First-principles data

Crystal; Symmetry; Case; Method; Remark; Result
CaTlSbCl6; P312; -; WC; -; calculated band gap 3.08 eV
AlB2-type calcium disilicide; -; -; r²SCAN; -; "electronic DOS in a window of about ±0.2 eV centered on the Fermi energy 0.499 states/eV per atom; mean carrier speed at the Fermi energy 7.094 10⁵ m/s"
Sn3Si6C; Imm2; at 2 GPa; HSE06; -; calculated band gap 0.00 eV
orthorhombic Ni2Co2AsP; Imma; -; vdW-DF2; doubtful: the cell and its end members may not have kept one structure; ΔH_mix relative to CoNiP (P4/nmm) and CoNiAs (P4/nmm) 11.89 meV/atom
orthorhombic ordered ZrAl0.5In0.5; Pmmm; -; r²SCAN; -; resistivity ρ at 300 K 20.7 μΩ-cm
Ta8Au; I4/mmm; -; GGA-PBEsol; -; lowest zone-center optical phonon frequency (negative if imaginary) 83.48 cm^-1
cubic SnAu4Mg; F-43m; -; r²SCAN+rVV10; -; calculated band gap 0.00 eV
monoclinic TiAg2BaF8; P2/m; -; B3PW91; -; calculated band gap 3.89 eV